Calculated properties

| Crystal | Symmetry | Functional | Remark | Result |
|---|---|---|---|---|
| Zr<sub>5</sub>S<sub>2</sub> | C2/c | MACE-MPA-0 (machine-learned potential) | doubtful: it relaxed to a cell whose proportions differ from the given one's by over 8% | lowest q = 0 optical phonon frequency ν<sub>opt</sub> (minus sign if imaginary) 64.86 1/cm |
| Ag<sub>2</sub>CaS<sub>2</sub> | P-3m1 | SevenNet-0 (machine-learned potential) | - | lowest q = 0 optical phonon frequency ν<sub>opt</sub> (minus sign if imaginary) 70.88 1/cm |
| YKFr<sub>2</sub>Br<sub>6</sub> | Fm-3m | GGA-PBEsol | - | lowest q = 0 optical phonon frequency ν<sub>opt</sub> (minus sign if imaginary) -26.77 1/cm; one-third of the trace of the high-frequency dielectric tensor 3.030; zero-frequency electronic refractive index (directional average) 1.741; linear birefringence (e-ray index minus o-ray index) 0.000 |
| Zn<sub>5</sub>MgO<sub>6</sub> | C2/m | MACE-MPA-0 (machine-learned potential) | - | lowest q = 0 optical phonon frequency ν<sub>opt</sub> (minus sign if imaginary) 115.5 1/cm |